Formula; Space group; Functional; Calculated band-gap energy [eV]
CrB-type strontium monosilicide; Cmcm, no. 63; HSE06 hybrid DFT; 0.00